Computed values

CdCu₆O₁₂Sn₄Zn in I4mm by BEEF-vdW (remark: doubtful: it includes the strain energy of another functional's geometry) → formation energy referenced to the P4mm phases of Cu₃CdSn₂O₆ and Cu₃ZnSn₂O₆ -9.963 meV atom⁻¹